Calculated properties

Q: What does HSE give for a neutral indium vacancy (6-fold site) in rhombohedral CdZnIn4O8 (space group R3m) (28-atom simulation cell)?
A: The calculated occupied-unoccupied gap is 0.298 eV, the M_tot per cell is 3 μ_B and the maximum local spin moment is 0.833 μ_B.

Task: estimate the GW (G₀W₀@r²SCAN) result for a vanadium substitutional on titanium (site 2 of 5) in monoclinic HfTi5N4O6 (space group Cm) (substituted fraction x = 1/15).
Answer: calculated occupied-unoccupied gap 1.366 eV

Task: estimate the r²SCAN+rVV10 result for an arsenic substitutional on silicon (site 3 of 3) in orthorhombic Sn3Si5 (space group Fmm2) (substituted fraction x = 1/20).
Answer: calculated occupied-unoccupied gap 0.000 eV

Task: estimate the WC result for triclinic ReSi5N8 (space group P1) (far configuration).
Answer: calculated occupied-unoccupied gap 0.000 eV

Task: estimate the LDA result for a molybdenum substitutional on zinc in chalcopyrite zinc tin phosphide (space group I-42d) (substituted fraction x = 1/8).
Answer: calculated occupied-unoccupied gap 0.000 eV

Q: What does LDA give for a neutral phosphorus antisite on the nitrogen site (site 1 of 2) in trigonal Ga6N2P3As (space group P3m1) (36-atom simulation cell)?
A: The calculated occupied-unoccupied gap is 0.000 eV.

Q: What does HSE give for a zinc substitutional on aluminum in cubic Mn2CoAl (space group F-43m) (12.5% Zn-doped) (remark: doubtful: the moment doesn't fit the electron count, so bands are partly filled on this k-mesh)?
A: The calculated occupied-unoccupied gap is 0.000 eV, the M_tot per cell is 63.75 μ_B and the maximum local spin moment is 3.739 μ_B.

Q: What does GGA-PBEsol give for a gallium substitutional on indium (site 1 of 6) in monoclinic In3P2Sb (space group Cm) (substituted fraction x = 1/18)?
A: The calculated occupied-unoccupied gap is 0.000 eV.

Q: What does BEEF-vdW give for an antimony substitutional on sulfur (next to 2 Cr) in orthorhombic LaCrS3 (space group Pnma) (substituted fraction x = 1/24) (remark: doubtful: the moment doesn't fit the electron count, so bands are partly filled on this k-mesh)?
A: The calculated occupied-unoccupied gap is 0.000 eV.

Task: estimate the HSE result for Cl substituting for Te in Hg3Se2Te (space group Cc) (1 in 6).
Answer: calculated occupied-unoccupied gap 0.000 eV

Task: estimate the GGA-PBEsol result for a neutral selenium vacancy (next to 1 Sn and 2 Ti) in a sheet of TiSn2Pt2Se10 (30-atom simulation cell).
Answer: calculated occupied-unoccupied gap 0.048 eV

Q: What does HSE give for a neutral antimony antisite on the indium site (site 3 of 4) in monoclinic In4Al4As5Sb3 (space group Cm) (32-atom simulation cell)?
A: The calculated occupied-unoccupied gap is 0.000 eV.

Task: estimate the SG4 result for an antimony substitutional on phosphorus (site 1 of 3) in tetragonal zinc phosphide (substituted fraction x = 1/16).
Answer: calculated occupied-unoccupied gap 0.184 eV

Q: What does PBEsol+D3(BJ) give for the neutral tin self-interstitial in orthorhombic CaSn2S5 (space group Pmmn) (32-atom simulation cell)?
A: The calculated occupied-unoccupied gap is 0.000 eV.

Q: What does r²SCAN give for a neutral Mg-on-Na antisite in KNaMg2Bi2 (space group P4mm) (24-atom cell)?
A: The calculated occupied-unoccupied gap is 0.000 eV.

Task: estimate the GGA-PBEsol result for a cobalt substitutional on nickel in monoclinic Li2NiO3 (space group C2/m) (substituted fraction x = 1/12).
Answer: calculated occupied-unoccupied gap 0.000 eV

Q: What does SCAN+rVV10 give for Cd3Hg2ZnTe6 (space group Pm)?
A: The calculated occupied-unoccupied gap is 0.181 eV.

Q: What does rVV10 give for ScPoBr (space group Pmmn)?
A: The calculated occupied-unoccupied gap is 0.126 eV.

Task: estimate the PBE0 result for orthorhombic Ag3AsS4 (silver thioarsenate) (space group Pmn21).
Answer: calculated occupied-unoccupied gap 2.339 eV

Q: What does rev-vdW-DF2 give for a titanium substitutional on zirconium (next to 6 S) in a sheet of Hf3Zr2S8Te2 (substituted fraction x = 1/4)?
A: The calculated occupied-unoccupied gap is 0.000 eV.

Q: What does HSE give for a bismuth substitutional on selenium (next to 3 Cd and 1 Zn) in monoclinic Cd3Zn5S5Se3 (space group Pm) (substituted fraction x = 1/6)?
A: The calculated occupied-unoccupied gap is 0.000 eV.

Task: estimate the r²SCAN result for Ge substituting for P (site 1 of 3) in In6N2P3As (space group P3m1) (1 in 9).
Answer: calculated occupied-unoccupied gap 0.000 eV

Q: What does r²SCAN give for a sodium substitutional on gallium in GaSb (gallium antimonide) (substituted fraction x = 1/16) (remark: doubtful: the moment doesn't fit the electron count, so bands are partly filled on this k-mesh)?
A: The calculated occupied-unoccupied gap is 0.000 eV.

Q: What does HSE give for a lutetium substitutional on barium in monoclinic Ba2LaNbO6 (space group C2/m) (substituted fraction x = 1/6)?
A: The calculated occupied-unoccupied gap is 0.000 eV.